{"compound": "Fe₃SnTe₂", "space_group": "P6₃/mmc", "method": "rVV10", "formation enthalpy [eV/atom]": 0.08}
{"compound": "NaLiSn₂Cl₆", "space_group": "R3", "method": "MACE-MPA-0 (machine-learned potential)", "B0 [GPa]": 7}
{"compound": "KBaSb", "space_group": "F4̄3m", "method": "r2SCAN", "B0 [GPa]": 21}
{"compound": "Hg₃Bi₂S₂Cl₈", "space_group": "C2/m", "system": "under biaxial strain of +0.8% in the (100) plane", "method": "PET-MAD-S 1.6+D3(BJ) (machine-learned potential)", "energy difference ΔE with respect to the unstrained lattice [meV atom⁻¹]": 0.514, "average of the two in-plane principal stresses (tension taken as positive) [GPa]": 0.376}
{"compound": "PbCd₃S₃Te", "space_group": "R3m", "method": "HLE17", "calculated band gap [eV]": 1.68}
{"compound": "krypton", "space_group": "Fm3̄m", "system": "pressurized to 3 GPa", "method": "r2SCAN+D3(BJ)", "remark": "doubtful", "harmonic mean of the directional hole effective masses [m_0]": 1.225}
{"compound": "BaSrHgGe", "space_group": "F4̄3m", "method": "PET-OMAD-S (machine-learned potential)", "remark": "without LO-TO splitting", "highest-frequency Γ mode without LO–TO splitting [cm⁻¹]": 103}
{"compound": "tetradymite-type Bi₂Se₂Te", "system": "+3.6% [0001] uniaxial strain, lateral dimensions fixed", "method": "r2SCAN+D3(BJ)", "strong-absorption onset (α = 10 μm⁻¹) [eV]": 1.558, "R(589 nm) [%]": 55.75, "refractive index at 589 nm": 5.794, "optical extinction coefficient at a wavelength of 589 nm": 2.493, "refractive index at 193 nm": 0.989, "optical extinction coefficient at a wavelength of 193 nm": 1.485}